Computed values

We ran HSE06-D3(BJ)//r²SCAN+rVV10 on the etch step (*C)SiF3 + HF(g) + H2O(g) → *CH + H2O(g) + SiF4(g) (HF breaking the last Si-C back bond, with H2O as the proton's relay; once the site has reacted with 2 HF) on 4H-SiC(0001) slab whose top-layer Si atoms are each capped with a single H (0.98 nm² cell) (remark: on the hexagonally stacked one of this polytype's two terraces) and found that its calculated gap between the highest occupied and lowest unoccupied levels of the thin slab before reaction, including surface states is 3.42 eV, its E_HOMO − E_vac of the slab before reaction is -6.87 eV and its position of the slab's lowest empty level prior to reaction, with the vacuum level set to zero is -3.46 eV.